r²SCAN+rVV10 gives ZrCl4 on Ru(0001) bearing a (2×2) quarter layer of O at hcp sites (coverage 0.99 per nm², intact) a net Bader charge of the adsorbate of -0.04 e and an adsorption-induced work function change of 0.17 eV.

r²SCAN+rVV10 gives adsorbed HCHO on bare Co(0001) (coverage 1.19 per nm², intact) a net Bader charge of the adsorbate of -0.62 e, an adsorption-induced work function change of -0.48 eV and an absolute Hirshfeld spin moment of the adsorbate of 0.02 μB.

rev-vdW-DF2 predicts that Ti(CH3)CpCl2 adsorbed on Al-terminated γ-TiAl(110) has a net Bader charge of the adsorbate of -1.84 e, a ΔΦ upon adsorption (1 adsorbate per 1.37 nm²) of -0.07 eV and a highest harmonic wavenumber of the adsorbate of 3144 cm-1.

r²SCAN+rVV10 predicts that Hf(NEtMe)4 adsorbed on α-cristobalite SiO2(101) with 4.9 single silanols per nm² (coverage 0.61 per nm², intact) (remark: at best metastable, as a reacted form is lower in r2SCAN+rVV10) has a net Bader charge of the adsorbate of 0.13 e and an adsorption-induced vacuum level shift of -0.51 eV.

rev-vdW-DF2 predicts that CH3NH adsorbed on the Al/Ni-terminated NiAl(110) surface has a net Bader charge of the adsorbate of -0.66 e, a ΔΦ upon adsorption (1 adsorbate per 0.94 nm²) of -0.53 eV and a highest harmonic wavenumber of the adsorbate of 3340 cm-1.

r²SCAN+rVV10 predicts that O3 on mixed F/NH-terminated β-Si3N4(0001), 6.0 F and 6.0 NH per nm² (coverage 0.67 per nm², intact) (remark: the gap nearly closes, so it's sensitive to the cell and method) has a net Bader charge of the adsorbate of -0.06 e and an adsorption-induced vacuum level shift of -0.04 eV.

r²SCAN+rVV10 gives hexafluorobutadiene adsorbed on Si(111), with one CH3 on each top Si atom (coverage 0.87 per nm², intact) a net Bader charge of the adsorbate of -0.03 e and an adsorption-induced vacuum level shift of -0.03 eV.

rev-vdW-DF2 gives atomic Ir adsorbed on Ir(111) a net Bader charge of the adsorbate of -0.06 e, a ΔΦ upon adsorption (1 adsorbate per 1.03 nm²) of -0.48 eV and a highest harmonic wavenumber of the adsorbate of 158 cm-1.

rev-vdW-DF2 gives Si2H6 adsorbed on Rh(111) precovered with 1.3 acac per nm² (1.57 nm² cell, acac: acetylacetonate) (remark: an adsorbed state may be short-lived; only a state on top of the layer, and a chemisorbed one may have been missed; it may split as it lands) a net Bader charge of the adsorbate of 0.01 e, a work function change upon adsorption, ΔΦ of 0.04 eV and a highest harmonic wavenumber of the adsorbate of 2169 cm-1.

r²SCAN+rVV10 gives ZnEt2 adsorbed on Ge(100)-(2×1), with one OH and one H on each dimer, and every OH on the same side of the row (coverage 0.78 per nm², intact) (remark: at best metastable, as a reacted form is lower in r2SCAN+rVV10) a net Bader charge of the adsorbate of -0.01 e and an adsorption-induced vacuum level shift of 0.30 eV.

r²SCAN+rVV10 predicts that pyridine adsorbed on fluorinated monoclinic HfO2(-111), with 18.3 F per nm² (coverage 0.76 per nm², intact) (remark: the surface is metastable, as it has a lower form; a bond of the surface opens) has a net Bader charge of the adsorbate of 0.16 e and an adsorption-induced vacuum level shift of -1.02 eV.

rev-vdW-DF2 predicts that CH on Al/Sc-terminated Al3Sc(111) with 14.6 preadsorbed N atoms/nm² (1.16 nm² cell) (remark: the surface itself rearranges; the layer rearranges into a lower form than its reference; the layer has a lower arrangement that the search missed; may include a further rebuilding of the surface) has a net Bader charge of the adsorbate of -1.96 e, a work function change upon adsorption, ΔΦ of 0.08 eV and a highest harmonic wavenumber of the adsorbate of 3067 cm-1.

rev-vdW-DF2 gives Mo(HN(CH3)2)(N(CH3)2)2N adsorbed on Mo/N-terminated β-Mo2N(001) a net Bader charge of the adsorbate of -0.63 e, a ΔΦ upon adsorption (1 adsorbate per 1.62 nm²) of -1.22 eV and a highest harmonic wavenumber of the adsorbate of 3364 cm-1.

r²SCAN+rVV10 predicts that HexSH adsorbed on bare W(110) (coverage 0.88 per nm², intact) (remark: at best metastable, as a reacted form is lower in r2SCAN+rVV10) has a net Bader charge of the adsorbate of -0.26 e and an adsorption-induced work function change of -1.18 eV.

r²SCAN+rVV10 predicts that bis(N,N'-diisopropylacetamidinato)cobalt adsorbed on bare Cu(111) (coverage 0.67 per nm², intact) (remark: partly dissociated, with a bond stretched by over 18%) has a net Bader charge of the adsorbate of -0.28 e, an adsorption-induced work function change of -1.37 eV and an absolute Hirshfeld spin moment of the adsorbate of 2.32 μB.

r²SCAN+rVV10 gives HCl on F-terminated monoclinic ZrO2(-111), 18.0 F per nm² (coverage 0.75 per nm², intact) (remark: the surface is metastable, as it has a lower form; a bond of the surface opens) a net Bader charge of the adsorbate of 0.05 e and an adsorption-induced vacuum level shift of -0.02 eV.